At the PBEsol with a finer k-mesh on r²SCAN+rVV10 geometries level, (001)-oriented polar orthorhombic Hf0.5Zr0.5O2 (space group Pca2_1) between short-circuited oxygen-terminated IrO2(100) electrodes (8 cation planes thick, ordered alloy, rutile IrO2 strained to fit the film, abrupt single-domain model, polarization counted from cubic fluorite, with 1/2 O removed and 1/2 F added for each outermost cation at its top interface, polarized away from the top interface) (remark: not checked against measurements; the reference film became distorted at an interface; includes any change in the interface's reconstruction) shows an energy change from the stoichiometric interface (relative to O2 and F2 at 0 K, uncorrected) of -1.12 eV per O replaced.
At the RPBE on r²SCAN+rVV10 geometries level, a shorted capacitor of polar (Pca21) ZrO2 (111) between Ru(0001) electrodes (6 cation planes thick, hcp Ru strained to fit the film, abrupt single-domain model, polarization counted from cubic fluorite, with 1/2 O removed and 1/2 F added for each outermost cation at its top interface, polarized away from the top interface) (remark: not checked against measurements; includes any change in the interface's reconstruction) shows an energy change from the stoichiometric interface (relative to O2 and F2 at 0 K, uncorrected) of -0.02 eV per O replaced.
According to RPBE on r²SCAN+rVV10 geometries, a zero-bias MIM junction of FE HfO2(111) (Pca2_1) with Ru(0001) on both sides (6 cation planes thick, hcp Ru strained to fit the film, abrupt single-domain model, polarization counted from cubic fluorite, with 1/2 O removed and 1/2 F added for each outermost cation at its top interface, polarized away from the top interface) (remark: not checked against measurements; includes any change in the interface's reconstruction) has an energy change from the stoichiometric interface (relative to O2 and F2 at 0 K, uncorrected) of 0.01 eV per O replaced.
At the spin-polarized r²SCAN+rVV10 on geometries relaxed without spin level, a RuAl/Hf0.5Zr0.5O2/RuAl capacitor (polar Pca2_1 (001) film, (110) electrodes, short-circuited) (8 cation planes thick, ordered alloy, CsCl-type RuAl strained to fit the film, abrupt single-domain model, polarization counted from cubic fluorite, with 1/2 O removed and 1/2 N added for each outermost cation at its top interface, polarized away from the top interface) (remark: not checked against measurements; includes any change in the interface's reconstruction) shows an energy change from the stoichiometric interface (relative to O2 and N2 at 0 K, uncorrected) of 2.49 eV per O replaced.